Calculated properties

InAlPAs (P3m1, no. 156), -0.8% (0001) biaxial strain; PET-OMAD-S (machine-learned potential) (remark: without LO-TO splitting); highest zone-center phonon frequency 388 cm-1
MoS2 (molybdenum disulfide), freestanding sheet, both in-plane lattice constants changed by +1%; non-SCC DFTB+LJ (tight binding) (remark: without LO-TO splitting); highest zone-center phonon frequency 718 cm-1